Crystal; Symmetry; Case; Functional; Remark; Result
Zr3TiAu4Al4; C2/m; -; EAM (force field); doubtful: it relaxed to a cell whose proportions differ from the given one's by over 8%; elastic-constant Debye temperature T_D 206.0 K
cubic ScPdSn intermetallic; F-43m; -; rev-vdW-DF2; -; formation energy -0.8 eV/atom
tetragonal Pd2AuCu3 intermetallic; P4/mmm; -; PET-OMat-S (machine-learned potential); without LO-TO splitting; highest-frequency Γ mode without LO–TO splitting 205 cm^-1
trigonal HgSnSeTe; P3m1; -; MS-PBEl; doubtful: it includes the strain energy of another functional's geometry; formation energy -0.1 eV/atom
CuGeNO; Pmc21; -; r2SCAN; -; atomic volume 13 A^3/atom
orthorhombic tungsten titanium molybdenum telluride (WTiMo2Te8); Pmm2; -; rVV10; -; formation energy -0.2 eV/atom
orthorhombic In4AlAs2Sb3; Imm2; -; PBEsol; -; elastic-constant Debye temperature T_D 222.4 K
orthorhombic Ta2FeCoPt4 intermetallic; Cmmm; -; HSE06; -; calculated energy gap 0.0 eV
monoclinic NaAgCd4Ga2Se8; Pm; -; PBEsol; doubtful; "mean high-frequency relative permittivity 7.500; n_avg (long-wavelength limit, mean over directions) 2.739"
B2 PdAl; -; [110]–[001] shear strain: +1.12%; HSE06; -; calculated energy gap 0.0 eV
BaBiO2I; I4mm; -; r2SCAN; without LO-TO splitting; highest-frequency Γ mode without LO–TO splitting 399 cm^-1
orthorhombic TiMo2 intermetallic; Cmcm; -; EAM (force field); -; "G_H 95.41 GPa; polycrystalline Young's modulus (Hill) 246.7 GPa; ν (Hill average) 0.293; longitudinal wave speed c_L in a polycrystal 6.286 km s⁻¹; S-wave velocity of the polycrystalline material 3.404 km s⁻¹; elastic-constant Debye temperature T_D 447.7 K"
CuGaW2O6; R3; -; r2SCAN; -; "density ρ 9.498 g/cc; average nearest-neighbor distance 1.963 Å; a 4.849 Å; c-axis lattice parameter 15.38 Å; mean W-site bond distance (CN = 6) 2.054 Å"
cubic HfZrCo4 intermetallic; F-43m; -; r2SCAN; -; formation energy -0.2 eV/atom
InB3N4; Cm; -1% biaxial strain in the (001) plane; r2SCAN; -; "first-shell N bond distance (max.) 1.596 Å; out-of-plane strain normal to (001) 0.794 %"
hexagonal calcium strontium chloride (Ca2SrCl6); P-62m; in the unit cell of Ca2SrBr6; r2SCAN; -; frequency of the lowest Γ-point optical mode (negative values denote imaginary frequencies) -109.2 cm^-1